crystal; functional; remark; effective workfunction Φ_eff [eV]
a-ZrO2–crystalline NbTaC2 interface, interfacial oxygen 7 nm⁻²; r2SCAN; "a learned potential made the glass; this method failed its lab check"; 3.912
a-ZrO2–Y interface; r2SCAN; "a learned potential made the glass; this method failed a lab check: effective work function on HfO₂"; 3.571
a-ZrO2–largely disordered La3Cu interface, interfacial oxygen 2 nm⁻²; r2SCAN; "a learned potential made the glass; this method failed its lab check"; 3.477
a-Al2O3–crystalline Zr3TaC4 interface; r2SCAN; "a learned potential made the glass; this method failed its lab check"; 3.974
a-HfSiO4–crystalline Pt interface, interfacial oxygen 7 nm⁻²; r2SCAN; "a learned potential made the glass; this method failed its lab check"; 6.941
a-HfSiO4–Ir3Zn interface; r2SCAN; "a learned potential made the glass; this method failed a lab check: effective work function on HfO₂"; 4.720
largely disordered LuW on amorphous ZrO2 with 4.5 O/nm² between them; r2SCAN; "a learned potential made the glass; this method failed its lab check"; 3.446
a-ZrO2–crystalline Pt3Nb interface, interfacial oxygen 2 nm⁻²; r2SCAN; "a learned potential made the glass; this method failed its lab check"; 4.796
a-HfO2–crystalline V3MoN4 interface, interfacial oxygen 2 nm⁻²; r2SCAN; "a learned potential made the glass; this method failed its lab check"; 4.653
a-HfO2–crystalline Nb3MoN4 interface, interfacial oxygen 7 nm⁻²; r2SCAN; "a learned potential made the glass; this method failed its lab check"; 5.348
a-Al2O3–crystalline Hf3TaN4 interface, interfacial oxygen 2 nm⁻²; r2SCAN; "a learned potential made the glass; this method failed its lab check"; 3.778
GaSi on amorphous HfSiO4; r2SCAN; "a learned potential made the glass; this method failed a lab check: effective work function on HfO₂"; 4.184
a-Al2O3–crystalline HfYC2 interface; r2SCAN; "a learned potential made the glass; this method failed its lab check"; 3.644
a-HfO2–crystalline PtRu interface, interfacial oxygen 2 nm⁻²; r2SCAN; "a learned potential made the glass; this method failed its lab check"; 5.148
crystalline Mo3Ni on amorphous Al2O3 with 2 O/nm² between them; r2SCAN; "a learned potential made the glass; this method failed its lab check"; 4.191
a-Al2O3–crystalline MoYN2 interface, interfacial oxygen 4.5 nm⁻²; r2SCAN; "a learned potential made the glass; this method failed its lab check"; 4.236